Simulation summary

formula; space group; case; theory; remark; result
fluorite-type PtGa₂; Fm-3m; aluminum dopant on a gallium site, on 1 of 16 sublattice sites; vdW-DF-cx; doubtful; density of states within about 0.4 eV of the Fermi level 0.434 states/eV per atom
Fe₃Co₃NiPd₂; P31m; -; MACE-MPA-0 (machine-learned potential); -; "shear modulus (Hill average) 65.42 GPa; Young's modulus (Hill average) 173.5 GPa; highest zone-centre vibration of the computed cell 240.3 cm⁻¹; energy of mixing from FeCoPd and FeCoNi in the P3m1 structure 6.848 meV/atom"
L12 Pt₃Zn; Pm-3m; palladium dopant on a platinum site, on 1 of 24 sublattice sites; DFT-PBEsol; -; density of states within about 0.4 eV of the Fermi level 0.759 states/eV per atom
YGa₂; P6/mmm; -; DFT-r2SCAN; -; density of states within about 0.4 eV of the Fermi level 0.407 states/eV per atom
Ga₃SeS₂; C2/m; two-dimensional crystal, 3 layers thick; PBE+D3(BJ); -; ionization energy 5.59 eV
Al₆PAs₅; Pm; neutral arsenic-on-aluminum antisite (site 5 of 6), 24-site supercell; DFT-r2SCAN; -; "mean outward shift of the defect site's first shell of neighbours 0.122 Å; largest shift of a host atom 0.146 Å"
Pb₆SSe₃Te₂; P3m1; neutral sulfur-on-selenium antisite (site 1 of 3), 48-site supercell; DFT-PBEsol; -; "mean outward shift of the defect site's first shell of neighbours -0.059 Å; largest shift of a host atom 0.075 Å"
Ag3AsO4; P-43n; -; DFT-PBE; doubtful; density of states within about 0.4 eV of the Fermi level 0.089 states/eV per atom
wurtzite indium nitride; P6₃mc; (11-20) surface plane, thickness t = 7.1 Å; PET-MAD-S 1.6 (machine-learned potential); -; surface energy 1.46 J/m2
hafnium silicate; P2₁/c; (0 0 1) surface plane, thickness t = 10.0 Å; DFT-PBE; -; "mean distance to the nearest neighbour 1.800 Å; distance between the film's outermost nuclei 8.800 Å; shortest distance between two atoms 1.680 Å"
ScHf₂C₃; P-3m1; (10-10) surface plane, thickness t = 8.5 Å; DFT-PBEsol; -; surface energy 3.90 J/m2
tantalum pentoxide; Pmmn; (0 1 0) surface plane, thickness t = 19.5 Å; DFT-PBEsol; -; surface energy 0.74 J/m2